First-principles data

- ZrSnSe2Te2 in Pm, sheet, 1 layer: PBE+D3(BJ) formation energy -0.53 eV per atom